monoclinic C16H13ClO2 (P21, No. 4) was studied in r2SCAN+rVV10, where its CBM effective mass equals 7.60 mₑ.
tetragonal NpRh2Si2 (neptunium rhodium silicide) (I4/mmm, No. 139) was studied in r²SCAN, where its average Bader volume per Np atom equals 19.8 Å3, its average Bader volume per Rh atom equals 18.0 Å3 and its average Bader volume per Si atom equals 13.7 Å3.
Within r2SCAN+U shifted to the HSE06 gap, monoclinic BaMnPO4F2 (P21/c, No. 14) is found to have a refractive index n at 54° from [100] (λ = 589 nm) of 1.68, a refractive index along the b axis at 589 nm of 1.74 and a principal refractive index at 589 nm (axis inclined 28° to c) of 1.86.
tetragonal Mg3Au5 intermetallic (P4/mmm, No. 123) was studied in r²SCAN, where its mean Bader charge on magnesium atoms equals 1.63 e and its mean Bader charge on gold atoms equals -0.98 e.
Hf2FeAu (P4/mmm) was studied in r²SCAN, where its logarithmic derivative of the magnetic moment with respect to volume equals 1.76 and its bulk modulus (K) equals 149 GPa.
orthorhombic Y3Ni3Cu intermetallic (Cmcm, No. 63) was studied in r²SCAN, where its average Bader volume per Y atom equals 16.5 Å3, its average Bader volume per Ni atom equals 20.4 Å3 and its average Bader volume per Cu atom equals 18.5 Å3.
Within r2SCAN shifted to the HSE06 gap, rhombohedral Tl4Ba3O9 (thallium barium oxide) (R3, No. 146) is found to have a refractive index perpendicular to the c axis at 589 nm of 2.64 and a refractive index along the c axis at 589 nm of 2.82.
Within r2SCAN+rVV10, orthorhombic BiSeBr (Pnma, No. 62) is found to have a B0 of 22 GPa.
Within r²SCAN, hexagonal Y3PdSn3Ge2 (yttrium palladium tin germanide) (P-62m, No. 189) is found to have an unscreened Drude plasma energy of 3.87 eV, a lowest bare plasma energy over all polarisations of 2.96 eV, an energy of the lowest-lying plasmon of 14.19 eV, a Q_LSP (−ε′/ε″) at 633 nm of 0.11, a percentage of solar radiation absorbed by an opaque slab of 40 % and a visible light transmittance of a 10 nm film of 21 %.
rhombohedral NaLi3MnN3 (sodium lithium manganese nitride) (R-3, No. 148) was studied in r²SCAN, where its Drude plasma frequency equals 0.78 eV, its rms Fermi velocity ⟨v_F²⟩^(1/2) equals 0.97 ×10⁵ m/s, its bulk resistivity × electron mean free path equals 83.9 ×10⁻¹⁶ Ω m², its ωp,min equals 0.63 eV, its maximum plasma frequency equals 1.01 eV and its ρ × λ (best axis) equals 52.2 ×10⁻¹⁶ Ω m².
Within r²SCAN, trigonal CaY2Se3 (calcium yttrium selenide) (P-3m1, No. 164) is found to have a CIELAB lightness L* of 68, a CIE a* of 16, a colour coordinate b* of 49 and a C*ab of 51.
Ge2V2O7 (C2/c) was studied in r2SCAN+U, where its modulus of rigidity equals 44.3 GPa, its Young's modulus equals 116 GPa, its Poisson's ratio ν equals 0.31, its mass per unit volume equals 4.26 g/cm^3, its bulk modulus (K) equals 84.0 GPa and its universal anisotropic index equals 1.3.
tetragonal MnFe3Si8 (manganese iron silicide) (P4/mmm, No. 123) was studied in r²SCAN, where its Mn magnetic moment equals 0.72 μB.
monoclinic KBaTaS4 (potassium barium tantalum sulfide) (P21/m, No. 11) was studied in r2SCAN+rVV10, where its potassium electric field gradient (Vzz) equals 0.53 ×10²¹ V/m², its ηQ(K) equals 0.47, its magnitude of CQ(K) equals 0.779 MHz, its K NQR frequency ν_NQR (highest line) equals 0.404 MHz, its barium electric field gradient (Vzz) equals -5.83 ×10²¹ V/m² and its ηQ(Ba) equals 0.85.
tetragonal Ir2MnGa intermetallic (P4/mmm, No. 123) was studied in r²SCAN, where its manganese electric field gradient (Vzz) equals 1.29 ×10²¹ V/m², its ηQ(Mn) equals 0.10, its magnitude of CQ(Mn) equals 10.3 MHz, its Mn NQR frequency ν_NQR (highest line) equals 3.09 MHz, its gallium electric field gradient (Vzz) equals -2.02 ×10²¹ V/m² and its ηQ(Ga) equals 0.09.
Within r²SCAN, MnPdRhSe4 (Cm) is found to have a Drude plasma frequency of 2.16 eV, an rms Fermi velocity ⟨v_F²⟩^(1/2) of 3.36 ×10⁵ m/s, a bulk resistivity × electron mean free path of 38.5 ×10⁻¹⁶ Ω m², an ωp,min of 1.61 eV, a maximum plasma frequency of 2.46 eV and a ρ × λ (best axis) of 30.5 ×10⁻¹⁶ Ω m².